crystal  case  method  remark  adsorption energy for molecular (undissociated) adsorption, negative if favourable [eV]
amorphous SiO2 with 4.1 OH per nm²  acetylacetone (enol) adsorbed, 1.45 nm² cell  optB88-vdW//r2SCAN+rVV10  not checked against measurements; one patch of a glass that a learned potential made; the slab has a lower form  -1.32